DFT results

Task: estimate the DFT (r2SCAN) result for a Ni-on-Pt substitution in tetragonal SnCuPdPt (I-4m2, #119) (1 in 8).
Answer: D(E) averaged from about 0.4 eV below to about 0.4 eV above E_F 0.376 states/eV per atom

Task: estimate the hybrid DFT (HSE06) result for the (100) surface plane of orthorhombic Cu2GeS2Te (Imm2, #44) (3.9 Å film).
Answer: ionisation energy 5.44 eV

Q: What does hybrid DFT (HSE06) give for a thin (010)-oriented layer of Al2Ga3NP4 (about 8 Å thick (on the ordered crystal's own axes))?
A: The calculated band gap is 2.26 eV.

Task: estimate the DFT (r2SCAN) result for the (11-20) surface plane of rhombohedral YSr2SbO6 (R-3, #148) (5.9 Å film).
Answer: surface energy γ 1.25 J/m2